{"compound": "vacancy-compensated Cd-doped Pca2₁ Hf0.5Zr0.5O2, Cd on 3.12% of cation sites and vacancies on 1.56% of O sites", "system": "fully relaxed Zr16Hf15CdO63 supercell, one special quasi-random structure", "method": "r2SCAN+rVV10", "density [g/cm³]": 8.111, "effective polar phonon frequency [cm-1]": 306}
{"compound": "vacancy-compensated Y-doped HfO2 (monoclinic, P21/c) with 6.25% Y on cation sites and 1.56% vacancies on O sites", "system": "coherent with the (001) plane of the polar phase at 0% biaxial strain, in its own most stable orientation, one SQS supercell (Hf30Y2O63)", "method": "r2SCAN+rVV10", "density [g/cm³]": 9.878, "effective polar phonon frequency [cm-1]": 343}
{"compound": "solid Al(C9H22N3Si)(Me)2 (C9H22N3Si has SMILES [CH2-][Si](C)(C)C1N(C)CN(C)CN1C)", "system": "molecular crystal, SG P21/c, 4 f.u./primitive cell", "method": "rev-vdW-DF2", "density [g/cm³]": 1.106, "lattice constant along the unique axis [Å]": 19.458}
{"compound": "Sc-substituted wurtzite AlN (33.3% cation-site substitution)", "system": "(0001) layer biaxially strained by +1%, one Al32Sc16N48 quasirandom cell, no configurational averaging", "method": "r2SCAN+rVV10", "density [g/cm³]": 3.368, "effective polar phonon frequency (perpendicular to c) [cm-1]": 605, "effective polar phonon frequency (along c) [cm-1]": 472}
{"compound": "Hf0.25Zr0.75O2 with the tetragonal P42/nmc structure", "system": "fully relaxed Zr24Hf8O64 supercell, one special quasi-random structure", "method": "r2SCAN+rVV10", "density [g/cm³]": 7.207, "effective polar phonon frequency [cm-1]": 195}
{"compound": "tetragonal (P42/nmc) Hf0.5Zr0.5O2 with Gd on 6.25% of the cation sites and compensating vacancies on 1.56% of the O sites", "system": "clamped to the polar phase's (001) plane at +3% biaxial strain, in its own lowest orientation, one quasi-random Hf15Zr15Gd2O63 cell", "method": "r2SCAN+rVV10", "remark": "the tetragonal cell is distorted, and is tetragonal only on average", "density [g/cm³]": 7.864, "effective polar phonon frequency [cm-1]": 256}
{"compound": "vacancy-compensated Gd-doped Hf0.25Zr0.75O2 (monoclinic, P21/c) with 12.5% Gd on cation sites and 3.12% vacancies on O sites", "system": "fully relaxed Zr21Hf7Gd4O62 supercell, one special quasi-random structure", "method": "r2SCAN+rVV10", "density [g/cm³]": 6.963, "effective polar phonon frequency [cm-1]": 334}
{"compound": "vacancy-compensated Ca-doped Pca2₁ HfO2, Ca on 3.12% of cation sites and vacancies on 1.56% of O sites", "system": "(111) layer biaxially strained by +1%, one Hf31CaO63 quasirandom cell, no configurational averaging", "method": "r2SCAN+rVV10", "density [g/cm³]": 10.144, "effective polar phonon frequency [cm-1]": 298}
{"compound": "Nd-substituted wurtzite AlN (25% cation-site substitution)", "system": "fully relaxed Al36Nd12N48 supercell, one special quasi-random structure", "method": "r2SCAN+rVV10", "density [g/cm³]": 4.729, "effective polar phonon frequency (perpendicular to c) [cm-1]": 513, "effective polar phonon frequency (along c) [cm-1]": 458}
{"compound": "vacancy-compensated Sc-doped Pca2₁ Hf0.5Zr0.5O2, Sc on 6.25% of cation sites and vacancies on 1.56% of O sites", "system": "(001) layer biaxially strained by -1%, one Hf15Zr15Sc2O63 quasirandom cell, no configurational averaging", "method": "r2SCAN+rVV10", "density [g/cm³]": 8.075, "effective polar phonon frequency [cm-1]": 318}
{"compound": "wurtzite AlN with 25% B on the cation sublattice, the B atoms filling neighboring basal planes in turn", "system": "Al36B12N48 cell at its equilibrium lattice parameters", "method": "r2SCAN+rVV10", "density [g/cm³]": 3.140, "effective polar phonon frequency (perpendicular to c) [cm-1]": 709, "effective polar phonon frequency (along c) [cm-1]": 674}
{"compound": "nitrogen-doped t-HfO2 (P42/nmc), anion-site dopant fraction 3.12%, compensating oxygen-vacancy fraction 1.56% of O sites", "system": "Hf32O61N2 cell at its equilibrium lattice parameters", "method": "r2SCAN+rVV10", "remark": "the tetragonal cell is distorted, and is tetragonal only on average; the atoms moved further after the cell was relaxed, which leaves some stress", "density [g/cm³]": 10.596, "effective polar phonon frequency [cm-1]": 190}
{"compound": "Ce-doped tetragonal HfO2 (P42/nmc) with 12.5% of the cation sites substituted", "system": "coherent with the (001) plane of the polar phase at 0% biaxial strain, in its own most stable orientation, one SQS supercell (Hf28Ce4O64)", "method": "r2SCAN+rVV10", "remark": "the tetragonal cell is distorted, and is tetragonal only on average", "density [g/cm³]": 9.990, "effective polar phonon frequency [cm-1]": 224}
{"compound": "vacancy-compensated Ba-doped Pca2₁ Hf0.5Zr0.5O2, Ba on 6.25% of cation sites and vacancies on 3.12% of O sites", "system": "fully relaxed Hf15Zr15Ba2O62 supercell, one special quasi-random structure", "method": "r2SCAN+rVV10", "density [g/cm³]": 8.072, "effective polar phonon frequency [cm-1]": 295}
{"compound": "solid Cu2(C8H18Si2)2(C2O4) (C8H18Si2 has SMILES C[Si](C)(C)C#C[Si](C)(C)C, C2O4 has SMILES O=C([O-])C(=O)[O-])", "system": "molecular crystal, SG C2/c, 2 f.u./primitive cell", "method": "rev-vdW-DF2", "density [g/cm³]": 1.407, "lattice constant along the unique axis [Å]": 9.404}
{"compound": "wurtzite GaN with B on 4.17% of the cation sites", "system": "(0001) film at -1% biaxial strain, one quasi-random Ga46B2N48 cell", "method": "r2SCAN+rVV10", "density [g/cm³]": 6.210, "effective polar phonon frequency (perpendicular to c) [cm-1]": 578, "effective polar phonon frequency (along c) [cm-1]": 550}
{"compound": "solid Ti(C14H19)Cl3 (C14H19 has SMILES CC1=C(C)C(C)c2c1c(C)[c-](C)c2C)", "system": "molecular crystal structure, sp. gr. P212121, primitive cell containing 4 f.u.", "method": "rev-vdW-DF2", "density [g/cm³]": 1.490, "shortest lattice constant [Å]": 7.429, "middle lattice constant [Å]": 12.317, "longest lattice constant [Å]": 16.641}
{"compound": "tetragonal (P42/nmc) ZrO2 co-doped with 6.25 at.% La and 6.25 at.% Nb (cation basis)", "system": "coherent with the (001) plane of the polar phase at 0% biaxial strain, in its own most stable orientation, one SQS supercell (Zr28La2Nb2O64)", "method": "r2SCAN+rVV10", "density [g/cm³]": 6.075, "effective polar phonon frequency [cm-1]": 208}
{"compound": "dinickel silicide (Ni2Si)", "space_group": "Pnma, orthorhombic", "system": "disorder due to antisite defects, degree of long-range order η = 0.91, 1 for perfect order, 0 for a random alloy", "method": "GGA-PBEsol", "density [g/cm³]": 7.57, "volume change from the perfect crystal with as many sites (uncertain by 0.5 points or more) [%]": 0.5}
{"compound": "amorphous-phase TaC", "system": "non-spin-polarized", "method": "r²SCAN", "remark": "not checked against measurements; a learned potential made the glass", "density [g/cm³]": 13.17, "density of states at the Fermi level [states/(eV atom)]": 0.29}
{"compound": "Gd-substituted wurtzite Al0.67Sc0.33N (2.08% cation-site substitution)", "system": "fully relaxed Al31Sc16GdN48 supercell, one special quasi-random structure", "method": "r2SCAN+rVV10", "density [g/cm³]": 3.544, "effective polar phonon frequency (perpendicular to c) [cm-1]": 605, "effective polar phonon frequency (along c) [cm-1]": 488}
{"compound": "ditantalum silicide (Ta2Si)", "space_group": "I4/mcm, tetragonal", "system": "randomly distributed substitutional Ta on Si sites, concentration 19% on the silicon sublattice, 6.2 per 100 sites overall", "method": "GGA-PBEsol", "remark": "many defects may have changed form on relaxing", "density [g/cm³]": 14.2, "volume change from the perfect crystal with as many sites (uncertain by 0.5 points or more) [%]": 3.4}
{"compound": "vacancy-compensated Sc-doped HfO2 (monoclinic, P21/c) with 6.25% Sc on cation sites and 1.56% vacancies on O sites", "system": "coherent with the (111) plane of the polar phase at +2% biaxial strain, in its own most stable orientation, one SQS supercell (Hf30Sc2O63)", "method": "r2SCAN+rVV10", "density [g/cm³]": 10.096, "effective polar phonon frequency [cm-1]": 341}
{"compound": "In-doped wurtzite ZnO with In on 12.5% of cation sites and charge-compensating vacancies on 6.25% of cation sites", "system": "fully relaxed Zn39In6O48 supercell, one special quasi-random structure", "method": "r2SCAN+rVV10", "density [g/cm³]": 5.786, "effective polar phonon frequency (perpendicular to c) [cm-1]": 381, "effective polar phonon frequency (along c) [cm-1]": 326}
{"compound": "vacancy-compensated Zn-doped Hf0.5Zr0.5O2 (monoclinic, P21/c) with 3.12% Zn on cation sites and 1.56% vacancies on O sites", "system": "coherent with the (001) plane of the polar phase at 0% biaxial strain, in its own most stable orientation, one SQS supercell (Zr16Hf15ZnO63)", "method": "r2SCAN+rVV10", "density [g/cm³]": 7.862, "effective polar phonon frequency [cm-1]": 347}
{"compound": "polar orthorhombic (Pca21) HfO2 with Al on 3.12% of the cation sites and Ta on 3.12% of the cation sites", "system": "stress-free, one quasi-random Hf30AlTaO64 cell", "method": "r2SCAN+rVV10", "density [g/cm³]": 10.390, "effective polar phonon frequency [cm-1]": 308}
{"compound": "wurtzite GaN with 25% Sr and 25% Zr on the cation sublattice", "system": "fully relaxed Ga24Sr12Zr12N48 supercell, one special quasi-random structure", "method": "r2SCAN+rVV10", "density [g/cm³]": 5.445, "effective polar phonon frequency (perpendicular to c) [cm-1]": 399, "effective polar phonon frequency (along c) [cm-1]": 347}
{"compound": "vacancy-compensated Gd-doped Pca2₁ HfO2, Gd on 6.25% of cation sites and vacancies on 1.56% of O sites", "system": "(001) layer biaxially strained by -1%, one Hf30Gd2O63 quasirandom cell, no configurational averaging", "method": "r2SCAN+rVV10", "density [g/cm³]": 10.464, "effective polar phonon frequency [cm-1]": 312}
{"compound": "12.5 cat.% La + 6.25 cat.% Ce co-doped tetragonal Hf0.5Zr0.5O2 (P42/nmc) with compensating O vacancies on 3.12% of O sites", "system": "fully relaxed Hf13Zr13La4Ce2O62 supercell, one special quasi-random structure", "method": "r2SCAN+rVV10", "remark": "the tetragonal cell is distorted, and is tetragonal only on average", "density [g/cm³]": 7.912, "effective polar phonon frequency [cm-1]": 246}
{"compound": "t-phase (P42/nmc) HfO2 with an uncompensated O-vacancy concentration of 1.56% of O sites", "system": "clamping: polar-phase (001) plane at 0% biaxial strain, orientation: lowest in energy for this phase, cell: Hf32O63", "method": "r2SCAN+rVV10", "density [g/cm³]": 10.543, "effective polar phonon frequency [cm-1]": 141}
{"compound": "solid Ta(NEt2)5", "system": "molecular crystal, space group P1, 3 formula units per primitive cell, hypothetical packing copied from the Nb analogue", "method": "rev-vdW-DF2", "density [g/cm³]": 1.466}
{"compound": "solid Nb(C8H5F3NO)(OiPr)4 (C8H5F3NO has SMILES [O-]C(=Cc1ccccn1)C(F)(F)F)", "system": "molecular crystal, space group P21/c, 4 formula units per primitive cell", "method": "rev-vdW-DF2", "density [g/cm³]": 1.426, "lattice constant along the unique axis [Å]": 18.874}